First-principles data

formula & case & theory & remark & result \\
\hline
H at an interstitial site near the interface between (11-20)-oriented 4H-SiC and its SiO$_{2}$ overlayer & on the a-SiO$_{2}$ side, 1.8 Å from interface 1, bonds to O: 1 at charge +1, 1 at charge -1 & HSE06 & one site in one model; the H stays a proton, with its electrons on the stack's own atoms & net spin moment (charge state -1) 0.00 μB; length of the H atom's shortest bond, to O (charge state -1) 0.977 Å; intrinsic atomic orbital (IAO) charge of the H atom (charge state -1) 0.39 e \\
N on O's site near the interface of amorphous HfO2 on amorphous InGaZn4O7 & 0.8 Å into the amorphous InGaZn4O7 from interface 2, at a site bonded to 1 Hf + 1 In + 2 Zn & HSE06 & one site in one model & net spin moment (charge state +2) 1 μB; length of the N atom's shortest bond, to O (charge state +2) 1.349 Å; intrinsic atomic orbital (IAO) charge of the N atom (charge state +2) -0.45 e; largest Hirshfeld spin of one atom, on N (charge state +2) 0.67 μB \\